When fcc Cu symmetric tilt Σ5 (310)/[001] GB with S solute (one solute atom per 0.81 nm²) is calculated with RPBE (remark: the same calculation in r2SCAN missed its lab check), the ΔE<sub>seg</sub> for the most stable segregation site, bulk Cu substitutional reference (negative = attractive) is -0.85 eV.